formula & case & functional & change in the cation's energy on relaxing from the neutral's geometry [eV] & change in the anion's energy on relaxing from the neutral's geometry [eV] \\
\hline
gaseous CCl2 & name: dichloromethylene & ωB97M-V//ωB97X-D3(BJ) & -0.89 & -0.35 \\